Calculated properties

compound  space group  case  theory  remark  result
antiparallel PtSe2/HfS2 heterobilayer with AbC AcB stacking (PtSe2 on top)  -  registry given bottom first, anions in caps, strained to a shared lattice constant a  LDA  not checked against measurements  calculated electronic band gap 0.4 eV
amorphous oxide with a metal composition of In:Ga:Zn = 1:2:1  -  Zn atom (neighbours O at 1.92, 1.95 and 1.99 Å; H at 1.73 Å; nearest metal Zn at 2.98 Å; 1.73 Å from the defect) at an O vacancy holding one H (charge -1; as H on metal; the missing O was bonded to 1 In, 2 Ga and 1 Zn; nearest metals Zn at 1.8 Å, In at 2.2 Å, Ga at 2.4 Å, Ga at 3.1 Å and Zn at 3.4 Å)  LAK on r2SCAN geometries  such values missed their lab check; a learned potential made the glass; it may ionize in a larger cell; metals trap two of the electrons, and in HSE06 such forms are almost never as stable as charge +1  ⁶⁷Zn quadrupole coupling C_Q (eQV_zz/h) -18.2 MHz; electric-field-gradient (EFG) asymmetry η 0.57
gaseous TiEt  -  name: ethyltitanium  ωB97M-V without VV10//ωB97X-D3(BJ)  -  dipole moment μ 1.82 D
the gas-phase dissociative ionization e⁻ + AlCl(NMe3) → AlCl + NMe3⁺ + 2 e⁻  -  -  ωB97M-V//ωB97X-D3(BJ)  not checked against measurements  minimum energy thermochemically required for the reaction at 0 K 8.31 eV
zinc-blende ZnTe  -  Mg interstitial defect  HSE06  -  nearest-neighbour Mg–Zn distance, charge state +2 2.82 Å
α-quartz silicon dioxide  P3221, #154  Se at the O position, total spin moment of 2 μB in the +2 charge state and 1 μB in the +1 charge state, with a metastable structure in the +1 charge state  DD-r2SCAN  the spin is unsure; such values missed their lab check  relaxation energy in charge state +2, from the equilibrium geometry of charge state +1 1.08 eV; HR factor, q = +2, starting at the q = +1 geometry 31; effective phonon energy at charge +2, +2/+1 configuration coordinate 27 meV; relaxation energy in charge state +1, from the equilibrium geometry of charge state +2 1.12 eV; HR factor, q = +1, starting at the q = +2 geometry 32; effective phonon energy at charge +1, +2/+1 configuration coordinate 27 meV
SrMoO3(001)/wz-Al0.67Sc0.33N(0001)/SrMoO3(001) heterostructure in short circuit with SrO electrode termination at both interfaces  -  8 cation planes thick, ordered alloy with zigzag chains of the rarer cation, cubic perovskite SrMoO3 strained to fit the film, abrupt single-domain model  TASK on r2SCAN+rVV10 geometries  the same calculation in r2SCAN+rVV10 missed its lab check; an electrode reconstructed; sensitive to spin; carriers spilled into the film in r2SCAN+rVV10, so barriers and fields reflect a pinned band edge, not the interface; includes any change in the interface's bonding  n-type SBH difference between polarization states (away from minus toward the electrode) 3.19 eV
β-ZrF4 (100) surface  -  reaction Zr(OCH3)3* + F* → Zr vacancy + ZrF(OCH3)3(g) at a top Zr atom (originally bonded to 6 F), lateral cell area of 1.54 nm²  RPBE//r2SCAN+rVV10  not checked against measurements; a state may be metastable  E_des of the etch product 0.49 eV